Simulation summary

r2SCAN gives the (010) surface of Cd2P2O7 (space group P-1) (ending in half a plane of O over O, from the bulk band edges) an ionization energy of 7.98 eV. r2SCAN predicts that the (10-11) surface of Mo3S3I (space group No. 148) (outermost layer S, subsurface I) has a work function of 5.08 eV.